Calculated properties

- monoclinic ScInNb2O8 [P2], 1/1 superlattice: WC (remark: doubtful: it includes the strain energy of another functional's geometry) enthalpy of formation -2.72 eV atom⁻¹
- Hf2TeSe [Pmc21]: MACE-MPA-0 (machine-learned potential) (remark: doubtful: it relaxed to a cell whose proportions differ from the given one's by over 8%) enthalpy of formation -0.81 eV atom⁻¹
- monoclinic K2ZrTiO6 [P2/m], 2/2 superlattice: PBEsol enthalpy of formation -2.46 eV atom⁻¹
- fluorite-type tin dioxide [Fm-3m]: r²SCAN+D3(BJ)-ATM enthalpy of formation -1.64 eV atom⁻¹; vs measured: SnO2 (tetragonal, P42/mnm): formation enthalpy = -577.6 kJ/mol (298.15 K)
- rhombohedral Ca2La2Zn2Al [R-3m], 2/2 superlattice: r2SCAN enthalpy of formation -0.17 eV atom⁻¹
- FeCo2Ni2Pt [Amm2], 1 + 1 superlattice: PET-OMat-S (machine-learned potential) enthalpy of formation -0.08 eV atom⁻¹
- monoclinic Sn3Pb3Se2Te4 [Pm]: r2SCAN enthalpy of formation -0.43 eV atom⁻¹
- Hf4InGaC2 [R-3m], 1 + 1 superlattice: r²SCAN+SOC (remark: doubtful: it includes the strain energy of another functional's geometry) enthalpy of formation -0.84 eV atom⁻¹